cubic Ga₄GeS₄ (Pa3̄) / r2SCAN+rVV10 / volume: 20.8 Å³ per atom
iridarsenite (IrAs2) (P21/c) / DFT (r2SCAN) / lattice thermal conductivity in its best direction at 300 K by the Boltzmann equation in r2SCAN: 31.22 W/(m K)
Mg3(BO3)2 (Pnnm) / DFT (r2SCAN) / bulk modulus: 136 GPa
hexagonal Sr₃ZnAl₄ (P6₃mc) / DFT (r2SCAN) / density: 3.47 g/cm³ / energy above competing phases: 13 meV/atom / cohesive energy: 2.93 eV/atom / states at Fermi level: 0.40 per eV per atom
Zn3Al2Te6 (R3) / G0W0 from r2SCAN (with r2SCAN's spin-orbit coupling added) / computed least direct gap by G0W0 with spin-orbit coupling: 2.73 eV / computed excess of the least direct gap over the band gap by G0W0 with spin-orbit coupling: 0.04 eV
rhombohedral MoF₃ (R3̄c) / hybrid DFT (HSE06) / computed least direct gap: 4.11 eV / computed band gap with spin-orbit coupling: 3.90 eV
monoclinic Al₂SiTe (C2/m) / r2SCAN+rVV10 / computed Kane energy of the transition across the least direct gap: 0.00 eV
orthorhombic BaAg₂SnS₄ (I222) / DFT (r2SCAN) / lattice thermal conductivity along a at 300 K by the Boltzmann equation in r2SCAN: 0.81 W/(m K) / lattice thermal conductivity along b at 300 K by the Boltzmann equation in r2SCAN: 0.53 W/(m K) / lattice thermal conductivity along c at 300 K by the Boltzmann equation in r2SCAN: 0.75 W/(m K) / free path beyond which half of the heat is carried at 300 K by the Boltzmann equation in r2SCAN: 19.2 nm / mean lattice thermal conductivity with one isotope of each element at 300 K by the Boltzmann equation in r2SCAN: 0.70 W/(m K) / share of the heat-carrying phonons' scattering that is by four-phonon collisions at 300 K by the Boltzmann equation in r2SCAN: 24.2 %
tetragonal CsLiZnO₂ (I4̄m2) / DFT (r2SCAN) / electronic permittivity by r2SCAN: 3.60
Ni2NbGa (P63/mmc), (10-12) surface / DFT (r2SCAN) / surface energy: 2.40 J/m²
La2Pd2O5 (P42/m) / DFT (r2SCAN) / density: 7.48 g/cm³ / energy above competing phases: -60 meV/atom / cohesive energy: 5.76 eV/atom [measured: density = 7.555 g/cm³ (powder, X-ray)]
Zr3GaC (Cmcm) / DFT (r2SCAN) / volume: 17.8 Å³ per atom
orthorhombic MgCd₂ZnO₄ (Imma) / DFT (r2SCAN) / density: 6.98 g/cm³ / energy above competing phases: 77 meV/atom / cohesive energy: 3.79 eV/atom
orthorhombic SrCu₅P₃ (Cmcm) / DFT (r2SCAN) / bulk modulus: 109 GPa
rhombohedral Ba₂LuBiO₆ (R3̄) / DFT (r2SCAN) / density: 8.09 g/cm³ / energy above competing phases: -98 meV/atom / cohesive energy: 5.45 eV/atom
monoclinic Hf₅ZrN₃ (C2/m) / DFT (r2SCAN) / volume: 15.5 Å³ per atom